According to r²SCAN, CrNi5P (P4/mmm) has a calculated band gap of 0.00 eV. According to r²SCAN, Na4NiU3N8 (C2/m) has a calculated band gap of 0.59 eV. According to r2SCAN+U, Rb2NaNpCl6 (P21/c) has a calculated band gap of 2.85 eV. According to HSE, Sr2TbPaP4 (P2/m) (remark: 4f levels left out) has a calculated band gap of 0.71 eV. According to GW (G0W0 from r2SCAN), CaMo2O4 (Fd-3m) has a calculated band gap of 2.71 eV. At the r²SCAN level, MoPd5 (Cmmm) shows a calculated band gap of 0.00 eV. At the r2SCAN+U level, Fe5Ti3O12 (P1) shows a calculated band gap of 1.08 eV. According to HSE, Ca2CoHfO6 (P2_1/c) has a calculated band gap of 2.81 eV.